Calculated properties

Crystal, System, Method, Remark, Bloch spectral weight of the unfolded band at the Fermi level EF [%], Fraction of the band's weight on thallium at the Fermi surface [%], Host band weight on the substitution site before doping (at the Fermi surface) [%]
SiGe (F-43m) with Tl on 6.25% of the Si sites (1.5×10²¹ cm⁻³), "ordered alloy, periodic array of neutral dopants, at the undoped r2SCAN lattice, no spin-orbit coupling", TASK on r²SCAN geometries, not checked against measurements, 62, 11, 2.5